{"formula": "Sr2Pt2GaAl", "sg": "Ibam", "case": "(110) surface, 11.4 Å film", "xc": "DFT-PBEsol", "WF [eV]": 3.14}
{"formula": "AuAgCu2", "sg": "Pmmm", "case": "(110) surface, 8.8 Å film", "xc": "PET-OMat-S (machine-learned potential)", "surface energy per unit area [J m-2]": 0.96}
{"formula": "tetragonal NiRh4", "sg": "No. 139", "case": "neutral Va_Rh defect (next to 4 Ni and 8 Rh), supercell of 25 atoms, under rhodium-rich conditions", "xc": "DFT-PBEsol", "energy of formation [eV]": 1.90}
{"formula": "gamma′-Ni3Al", "sg": "Pm-3m", "case": "Mg substituting for Ni, 1 in 24", "xc": "HSEsol", "density of states within about 0.4 eV of the Fermi energy [states/eV per atom]": 0.270, "spin polarization ratio near the Fermi energy [%]": -20.31, "cell spin magnetic moment [μ_B]": 7.181, "max. atomic spin moment ms [μ_B]": 0.650}
{"formula": "monoclinic Pd2Co2Ti3As4", "sg": "No. 6", "case": "neutral Va_Pd defect (10-fold site), 33 atoms per supercell, pure elements as reference", "xc": "DFT-r2SCAN", "energy of formation [eV]": 0.91}
{"formula": "cubic Ir3Fe", "sg": "No. 221", "case": "Sn_Fe defect, 1 out of 8", "xc": "TM", "spin polarization ratio near the Fermi energy [%]": 24.27}
{"formula": "(10-11)-oriented rhombohedral Sr4S3 surface", "sg": "No. 166", "case": "t_film = 3.6 Å", "xc": "rev-vdW-DF2", "WF [eV]": 2.62}
{"formula": "Cu2Ni3Co", "case": "slab cut parallel to the (0001) plane, thickness ~12 Å, Ru replacing the outermost Ni atoms", "xc": "DFT-r2SCAN", "spin polarization ratio near the Fermi energy [%]": -48.52, "max. atomic spin moment ms [μ_B]": 2.045}
{"formula": "trigonal CrAg2O2", "sg": "No. 164", "case": "neutral Ag_Cr defect, 35 atoms per supercell, pure elements as reference", "xc": "DFT-r2SCAN", "energy of formation [eV]": 6.68}
{"formula": "trigonal Cd2PbSTe2", "sg": "No. 156", "case": "neutral Va_Cd defect (next to 4 Te), 24 atoms per supercell, pure elements as reference", "xc": "DFT-HSE06", "remark": "doubtful: it includes the strain energy of another functional's geometry", "energy of formation [eV]": 3.05}
{"formula": "triclinic Zn3Ag9La", "sg": "No. 2", "case": "Cd_Ag defect (10-fold site), 1 out of 18", "xc": "DFT-r2SCAN", "density of states within about 0.4 eV of the Fermi energy [states/eV per atom]": 0.385}
{"formula": "CaLaNi4Ge2", "sg": "P-6m2", "xc": "DFT-r2SCAN", "density of states within about 0.2 eV of the Fermi energy [states/eV per atom]": 0.592}